First-principles data

Mg$_{2}$GeSiN$_{4}$ (space group I-4) was studied in GAM, where its compression modulus equals 155 GPa.
Cs2SrMg2S4 (space group C2/m) was studied in GGA-PBEsol, where its compression modulus equals 27 GPa.
Within PET-OMat-S (machine-learned potential), Ca$_{4}$CdAs (space group P4/mmm) is found to have a compression modulus of 28 GPa.
Within PET-OMat-S (machine-learned potential), SiGe$_{3}$N$_{4}$ (space group Pm) is found to have a compression modulus of 121 GPa.
Rb$_{2}$NaNbO$_{4}$ (space group I-42m) was studied in GGA-PBEsol, where its compression modulus equals 33 GPa.
LiBaZnF$_{6}$ (space group P312) was studied in PET-MAD-S 1.6 (machine-learned potential), where its compression modulus equals 49 GPa.
Lu$_{2}$YBiO$_{6}$ (space group R3) was studied in MACE-MPA-0+D3(BJ) (machine-learned potential), where its compression modulus equals 140 GPa.
HfRh2Ga (space group I4/mmm) was studied in HSE, where its compression modulus equals 207 GPa.
BaAgBi (space group P-6m2) was studied in GGA-PBEsol, where its compression modulus equals 40 GPa.
RbKNaP (space group F-43m) was studied in MACE-MPA-0 (machine-learned potential), where its compression modulus equals 22 GPa.
Cs$_{4}$RbAgO$_{2}$Te (space group P4/mmm) was studied in GAM, where its compression modulus equals 16 GPa.
BiInTe$_{2}$ (space group R-3m) was studied in GGA-PBEsol, where its compression modulus equals 38 GPa.
Zr$_{2}$NbVN$_{4}$ (space group Pmm2) was studied in GGA-PBEsol, where its compression modulus equals 288 GPa.
CsLaTi2O6 (space group C2/m) was studied in GGA-PBEsol, where its compression modulus equals 98 GPa.
Within GGA-PBEsol, Ga$_{2}$Al$_{2}$As$_{3}$Bi (space group Cmm2) is found to have a compression modulus of 61 GPa.
SrPd2As2 (space group I4/mmm) was studied in r²SCAN, where its compression modulus equals 89 GPa.
Within GGA-PBEsol, Ta$_{4}$CoP (space group I422) is found to have a compression modulus of 249 GPa.
Within GGA-PBEsol, TaMoPtNi (space group Pmmm) is found to have a compression modulus of 264 GPa.
La$_{6}$Sc$_{2}$SO (space group Fm-3m) was studied in HSE, where its compression modulus equals 52 GPa.
BaMg$_{2}$Au (space group Cmcm) was studied in r²SCAN, where its compression modulus equals 32 GPa.
Within PET-MAD-S 1.6 (machine-learned potential), RbK2F3 (space group Immm) is found to have a compression modulus of 27 GPa.
Within GGA-PBEsol, Hf4AuZnN2 (space group P-6m2) is found to have a compression modulus of 169 GPa.
ZrTi$_{2}$CuGa$_{2}$ (space group I4/mmm) was studied in GGA-PBEsol, where its compression modulus equals 128 GPa.
Within PET-MAD-S 1.6 (machine-learned potential), CsNa2BN2 (space group I4/mmm) is found to have a compression modulus of 43 GPa.
AuPd$_{2}$Sn (space group I-4m2) was studied in GGA-PBEsol, where its compression modulus equals 163 GPa.
CsK4F5 (space group C2/m) was studied in PET-MAD-S 1.6+D3(BJ) (machine-learned potential), where its compression modulus equals 34 GPa.
Bi$_{4}$Se$_{3}$STe$_{2}$ (space group Pm) was studied in SevenNet-l3i5+D3(BJ) (machine-learned potential), where its compression modulus equals 27 GPa.
Within GGA-PBEsol, PdPbF6 (space group R-3) is found to have a compression modulus of 9 GPa.
Within GGA-PBEsol, Cd$_{3}$SbBrCl$_{2}$ (space group Pm) is found to have a compression modulus of 14 GPa.
GaAlSb$_{2}$ (space group I-42d) was studied in GGA-PBEsol, where its compression modulus equals 53 GPa.
Within PET-MAD-S 1.6 (machine-learned potential), Pd$_{3}$AuZn$_{4}$ (space group P4/mmm) is found to have a compression modulus of 125 GPa.
Within r²SCAN, LuCoIrGe2 (space group I-4m2) is found to have a compression modulus of 159 GPa.